First-principles data

crystal; symmetry; case; theory; remark; result; experiment
K₂CdZrO₄; I4̄, tetragonal; on the lattice of K2CdTiO4; DFT-PBEsol; without LO-TO splitting; highest phonon wavenumber at q = 0 (without LO–TO splitting) 727 1/cm; -
B7NAs6; R3; -; PET-OMat-S (machine-learned potential); -; cell volume per atom 12.6 Å³/atom; -
W₂Al; I4/mcm, tetragonal; -; rev-vdW-DF2; -; density of states within about 0.4 eV of the Fermi energy 0.681 states/eV per atom; -
MgScAgNi; F4̄3m, cubic; -; SOGGA; without LO-TO splitting; highest phonon wavenumber at q = 0 (without LO–TO splitting) 277 1/cm; -
Zr₂MoPt; Fm3̄m, cubic; -; DFT-PBEsol; -; "elastic constant C44 72.19 GPa; Drude ħω_p (rms average over x, y and z) 4.042 eV; orientationally averaged ρλ figure of merit 15.98 10⁻¹⁶ Ω m²; ν_VRH 0.317; longitudinal wave velocity of the polycrystalline aggregate 5.066 km/s; polycrystalline shear wave velocity 2.620 km/s"; -
HgPbS₂; P4̄m2, tetragonal; at 0.5 GPa; DFT-HSE06; -; calculated band-gap energy 1.20 eV; -
Zr₂PdAl₃; R3̄m, rhombohedral; -; DFT-HSE06; -; "density of states within about 0.2 eV of the Fermi energy 0.591 states/eV per atom; G_Hill 84.34 GPa; Hill-averaged Young's modulus 209.2 GPa; elastic constant C11 247.9 GPa; elastic constant C12 60.58 GPa; elastic constant C13 82.99 GPa"; -
NbWIrO₉; P3m1, trigonal; -; PET-OMat-S (machine-learned potential); -; bulk elastic modulus 197 GPa; -
SrPdO₃; C2/m, monoclinic; -1% biaxial strain in the (010) plane; SOGGA11; -; "mean high-frequency relative permittivity 5.302; static refractive index n(0) averaged over directions 2.303"; -
SrAl2O4; Ama2; -; r2SCAN+rVV10; -; formation enthalpy -3.35 eV atom⁻¹; SrAl2O4 (P21): formation enthalpy -2340.5 kJ/mol (298 K)
LaNiBi; F4̄3m, cubic; -; DFT-HSE06; -; lowest optical-branch frequency at the BZ center (negative for an imaginary mode) 115.2 1/cm; -
lanthanum fluoride sulfide; P6₃/mmc, hexagonal; -; PET-MAD-S 1.6 (machine-learned potential); -; energy relative to the P4/nmm phase 40.20 meV atom⁻¹; -
LaCu4In2; I4/mmm; on the lattice of LaPd4In2; DFT-HSE06; -; calculated band-gap energy 0.00 eV; -
In₂B₂As₃Sb; Cm, monoclinic; -; DFT (LDA); doubtful: it includes the strain energy of another functional's geometry; formation enthalpy 0.20 eV atom⁻¹; -
KLiMgS₂; I4̄m2, tetragonal; -; DFT-r2SCAN; -; cell volume per atom 22.1 Å³/atom; -
NaLiSe; F4̄3m, cubic; -; DFT-r2SCAN; -; formation enthalpy -1.31 eV atom⁻¹; -
MgAgCu₂; I4/mmm, tetragonal; -; DFT-PBEsol; -; calculated band-gap energy 0.00 eV; -
Nb₄CSb₂P; P3̄m1, trigonal; -; DFT-r2SCAN; -; "mass per unit volume 7.830 g cm⁻³; average nearest-neighbor distance ⟨d_NN⟩ 2.482 Å; lattice parameter a 3.518 Å; lattice constant c 13.02 Å; ⟨d_NN⟩ (Nb site, 3-fold coordination) 2.345 Å"; -
Mg₂ZrTiO₆; C2/m, monoclinic; -; rigid-ion Morse (force field); -; cell volume per atom 11.1 Å³/atom; -
NaBeAs; P6₃/mmc, hexagonal; -; DFT-PBEsol; -; formation enthalpy -0.37 eV atom⁻¹; -
Mg₂PbSnS₄; P2/m, monoclinic; -; DFT-PBEsol; -; "directionally averaged hole effective mass (harmonic mean) 0.321 mₑ; G_Hill 35.17 GPa; Hill-averaged Young's modulus 90.08 GPa; ν_VRH 0.281; longitudinal wave velocity of the polycrystalline aggregate 4.840 km/s; polycrystalline shear wave velocity 2.673 km/s"; -
SrW2Si2C; P4/mmm; -; DFT-PBEsol; without LO-TO splitting; highest phonon wavenumber at q = 0 (without LO–TO splitting) 644 1/cm; -
V₃Mo₅; P4/mmm, tetragonal; -1.5% biaxial strain in the (001) plane; DFT-PBEsol; -; "density of states within about 0.2 eV of the Fermi energy 0.556 states/eV per atom; elastic strain energy 10.24 meV atom⁻¹; average in-plane stress (σ_xx + σ_yy)/2 (tensile > 0) -7.887 GPa"; -
Rb2AuCuSe2; C2/m; -1% uniaxial strain along [001]; DFT-r2SCAN; -; "maximum distance from Rb to its first-shell neighbors 3.692 Å; avg. transverse strain ε_T 0.276 %"; -